Simulation summary

The model's 2 Ta atoms bonded to five N and three O in the electrode in a stack of TaN(001)/a-HfO2/TaN(001) stack with 4.8 extra O atoms per nm² was studied in PBEsol on r2SCAN geometries (remark: atoms' shifts narrowly missed their lab check; one small model of the interface; the stack has a lower, rebuilt form), where its mean initial-state Ta 4f binding energy shift relative to the electrode-interior average equals 0.93 eV, its minimum initial-state ΔEB(Ta 4f) relative to the mean EB inside the electrode equals 0.81 eV and its maximum initial-state Ta 4f binding energy minus the mean value inside the electrode equals 1.04 eV.